Simulation summary

crystal	theory	remark	work function Φ of the detached electrode [eV]
largely disordered Mo₃Sr in contact with a-HfO₂, with 7 O/nm² at the interface	DFT (r2SCAN)	a learned potential made the glass	3.101